When a Zn atom (bonded to 3 O at 1.86 to 1.88 Å) in low-density amorphous InGaZnO₄ (5.24 g/cm³) (defect-free, melt-quenched sample 5) is calculated with HSE06 on r2SCAN geometries (remark: such values missed their lab check; a learned potential made the glass), the quadrupole coupling C_Q of ⁶⁷Zn is 57.0 MHz.